Calculated properties

interstitial In near the interface of amorphous SiO2 on amorphous InGaZnO4 (model 2), 3.7 Å into the amorphous SiO2 from interface 2, bonded to 4 O at charge +3, bonded to 1 O at charge +1
functional: HSE
remark: one site in one model; one charge is only metastable; includes a wider rearrangement of the stack; not converged with the cell's size; an unsure charge correction; this method missed its lab check
+3/+2 trap level above the valence band edge of amorphous InGaZnO4: 3.21 eV
(+3/+2) charge transition level below the CBM of amorphous InGaZnO4: -0.58 eV
+3/+2 trap level above the valence band edge of amorphous SiO2: 4.13 eV
(+3/+2) charge transition level below the CBM of amorphous SiO2: 3.34 eV